At the SCAN level, Cu3InGa2O6 (space group C2/m) (remark: doubtful: it includes the strain energy of another functional's geometry) shows an energy of mixing from CuGaO2 and CuInO2 in the R-3m structure of 17.62 meV/atom.